DFT results

A Zn atom (bonded to 4 O; 3.28 Å from the defect) at an O vacancy (charge +2; the missing O was bonded to 3 In and 1 Zn; nearest metals In at 1.8 Å, Zn at 2.2 Å, In at 2.4 Å, In at 2.6 Å and Zn at 3.3 Å) in a-InGaZnO4 (cooling rate 270 K/ps) was studied in DFT (r2SCAN) (remark: not checked against measurements; a learned potential made the glass; includes a lasting rearrangement of the glass; without the cell's charged background, about 0.2 eV higher per unit of positive charge; with the core hole its sign may differ), where its initial-state Zn 1s core-level shift (CLS) from the mean Zn binding energy in the defect-free film equals 0.08 eV and its initial-state zinc 1s core-electron binding energy minus that of the same atom without the defect equals 0.10 eV.